monoclinic As2Se3 (P21/c), N on Se's site, on the 4e site with 2 As neighbours at a mean 2.41 Å, in the growth that favours it most, with chemical potentials relative to the elements of -1.03 eV for N and -0.23 eV for Se by r2SCAN+rVV10 with HSE06 band edges (remark: not checked against measurements) -> formation energy E$_f$ of the defect with charge +1 for a Fermi level at the top of the valence band 2.54 eV, formation energy E$_f$ of the defect with charge -1 for a Fermi level at the top of the valence band 3.43 eV, formation energy ΔE$_f$ with the Fermi level at the center of the bandgap 2.43 eV
beta-Ga2O3 (C2/m), interstitial P, in the growth that favours it most, with chemical potentials relative to the elements of -0.64 eV for P by r2SCAN with HSE06 band edges (remark: a lower state may be missing; an unsure finite-size correction; not checked against measurements) -> formation energy E$_f$ of the defect with charge +5 for a Fermi level at the top of the valence band -9.71 eV, formation energy E$_f$ of the defect with charge +4 for a Fermi level at the top of the valence band -6.09 eV, formation energy E$_f$ of the defect with charge +3 for a Fermi level at the top of the valence band -4.42 eV, formation energy ΔE$_f$ with the Fermi level at the center of the bandgap 0.77 eV
hexagonal GeO$_2$, $\mathrm{P_{O}}$, with chemical potentials relative to the elements of 0 eV for P and 0 eV for O by r2SCAN with HSE06 band edges (remark: not checked against measurements) -> formation energy E$_f$ of the defect with charge +2 for a Fermi level at the top of the valence band -0.34 eV, formation energy E$_f$ of the defect with charge +1 for a Fermi level at the top of the valence band 1.57 eV, formation energy E$_f$ of the defect with charge 0 for a Fermi level at the top of the valence band 4.89 eV, formation energy E$_f$ of the defect with charge -1 for a Fermi level at the top of the valence band 9.11 eV, formation energy ΔE$_f$ with the Fermi level at the center of the bandgap 4.31 eV
diamond-cubic Ge (Fd-3m), interstitial Li, in the growth that favours it most, with chemical potentials relative to the elements of -0.6 eV for Li by r2SCAN with HSE06 band edges + a hydrogenic model with r2SCAN's band mass (remark: an unsure finite-size correction; a lower state may be missing; not checked against measurements) -> formation energy E$_f$ of the defect with charge 0 for a Fermi level at the top of the valence band 1.01 eV
ZnInGaO4 (R3m), Zr on Zn's site, in the growth that favours it most, with chemical potentials relative to the elements of -5.1 eV for Zr and -0.21 eV for Zn by r2SCAN with HSE06 band edges + a hydrogenic model with r2SCAN's band mass (remark: not checked against measurements) -> formation energy E$_f$ of the defect with charge +1 for a Fermi level at the top of the valence band -1.78 eV, formation energy E$_f$ of the defect with charge 0 for a Fermi level at the top of the valence band 1.22 eV
zinc-blende GaAs (F-43m), F on As's site, in the growth that favours it most, with chemical potentials relative to the elements of -3.88 eV for F and -0.9 eV for As by r2SCAN with HSE06 band edges (remark: not checked against measurements) -> formation energy E$_f$ of the defect with charge +2 for a Fermi level at the top of the valence band 1.38 eV, formation energy E$_f$ of the defect with charge +1 for a Fermi level at the top of the valence band 2.01 eV, formation energy E$_f$ of the defect with charge 0 for a Fermi level at the top of the valence band 2.26 eV, formation energy ΔE$_f$ with the Fermi level at the center of the bandgap 2.26 eV
rutile SnO2 (P42/mnm), interstitial Fe, in the growth that favours it most, with chemical potentials relative to the elements of -0.11 eV for Fe by r2SCAN with HSE06 band edges (remark: a lower state may be missing; an unsure finite-size correction; not checked against measurements) -> formation energy E$_f$ of the defect with charge +4 for a Fermi level at the top of the valence band -5.23 eV, formation energy E$_f$ of the defect with charge +3 for a Fermi level at the top of the valence band -4.83 eV, formation energy ΔE$_f$ with the Fermi level at the center of the bandgap -0.55 eV
rhombohedral YOF (#166), $\mathrm{As_{i}}$, in the growth that favours it most, with chemical potentials relative to the elements of 0 eV for As by r2SCAN with HSE06 band edges (remark: a lower state may be missing; not checked against measurements) -> formation energy E$_f$ of the defect with charge +2 for a Fermi level at the top of the valence band 0.17 eV, formation energy E$_f$ of the defect with charge +1 for a Fermi level at the top of the valence band 3.32 eV, formation energy E$_f$ of the defect with charge 0 for a Fermi level at the top of the valence band 7.28 eV, formation energy E$_f$ of the defect with charge -1 for a Fermi level at the top of the valence band 10.76 eV, formation energy E$_f$ of the defect with charge -2 for a Fermi level at the top of the valence band 15.48 eV
3R-MoS2 (R3m), interstitial Al, in the growth that favours it most, with chemical potentials relative to the elements of -1.21 eV for Al by r2SCAN+rVV10 with HSE06 band edges (remark: a lower state may be missing; not checked against measurements) -> formation energy E$_f$ of the defect with charge +2 for a Fermi level at the top of the valence band 1.23 eV, formation energy E$_f$ of the defect with charge +1 for a Fermi level at the top of the valence band 1.75 eV, formation energy ΔE$_f$ with the Fermi level at the center of the bandgap 2.46 eV
quartz (SiO$_2$) (#154), $\mathrm{Au_{i}}$, in the growth that favours it most, with chemical potentials relative to the elements of 0 eV for Au by r2SCAN with HSE06 band edges (remark: a lower state may be missing; an unsure finite-size correction; not checked against measurements) -> formation energy E$_f$ of the defect with charge +2 for a Fermi level at the top of the valence band -0.61 eV
tetragonal perovskite PbTiO$_3$, $\mathrm{P_{i}}$, in the growth that favours it most, with chemical potentials relative to the elements of -2.64 eV for P by r2SCAN with HSE06 band edges (remark: a lower state may be missing; not checked against measurements) -> formation energy E$_f$ of the defect with charge +3 for a Fermi level at the top of the valence band -0.51 eV, formation energy E$_f$ of the defect with charge +1 for a Fermi level at the top of the valence band 4.76 eV, formation energy E$_f$ of the defect with charge 0 for a Fermi level at the top of the valence band 6.89 eV, formation energy E$_f$ of the defect with charge -1 for a Fermi level at the top of the valence band 8.79 eV, formation energy ΔE$_f$ with the Fermi level at the center of the bandgap 4.08 eV
zinc-blende AlP (F-43m), Ta on Al's site, in the growth that favours it most, with chemical potentials relative to the elements of -1.85 eV for Ta and -1.29 eV for Al by r2SCAN with HSE06 band edges (remark: not checked against measurements) -> formation energy E$_f$ of the defect with charge +2 for a Fermi level at the top of the valence band 0.95 eV, formation energy E$_f$ of the defect with charge +1 for a Fermi level at the top of the valence band 1.75 eV, formation energy E$_f$ of the defect with charge 0 for a Fermi level at the top of the valence band 3.13 eV, formation energy E$_f$ of the defect with charge -1 for a Fermi level at the top of the valence band 5.72 eV, formation energy ΔE$_f$ with the Fermi level at the center of the bandgap 2.89 eV
HfZrO4 (P-1), W on Hf's site, an ordered alloy, with the pure elements as reservoirs by DFT-HSE06 (remark: a hybrid suits this metal reservoir poorly; not checked against measurements) -> formation energy E$_f$ of the defect with charge -2 for a Fermi level at the top of the valence band 16.79 eV
wurtzite ZnO (#186), $\mathrm{Ga_{Zn}}$, in the growth that favours it most, with chemical potentials relative to the elements of -0.48 eV for Ga and 0 eV for Zn by r2SCAN with HSE06 band edges (remark: not checked against measurements) -> formation energy E$_f$ of the defect with charge +1 for a Fermi level at the top of the valence band -2.59 eV, formation energy ΔE$_f$ with the Fermi level at the center of the bandgap -1.32 eV
tetragonal HfSiO$_4$ (#141), $\mathrm{Cl_{i}}$, in the growth that favours it most, with chemical potentials relative to the elements of -1.2 eV for Cl by r2SCAN with HSE06 band edges (remark: a lower state may be missing; the guest may have taken a host atom's site; not checked against measurements) -> formation energy E$_f$ of the defect with charge -3 for a Fermi level at the top of the valence band 21.93 eV
ZrO2 (P42/nmc), Si on O's site, in the growth that favours it most, with chemical potentials relative to the elements of -0.1 eV for Si and -4.64 eV for O by r2SCAN with HSE06 band edges (remark: not checked against measurements) -> formation energy E$_f$ of the defect with charge +5 for a Fermi level at the top of the valence band -15.55 eV, formation energy E$_f$ of the defect with charge +4 for a Fermi level at the top of the valence band -12.02 eV, formation energy E$_f$ of the defect with charge +2 for a Fermi level at the top of the valence band -2.00 eV, formation energy E$_f$ of the defect with charge +1 for a Fermi level at the top of the valence band 2.26 eV, formation energy E$_f$ of the defect with charge 0 for a Fermi level at the top of the valence band 6.53 eV, formation energy E$_f$ of the defect with charge -1 for a Fermi level at the top of the valence band 11.39 eV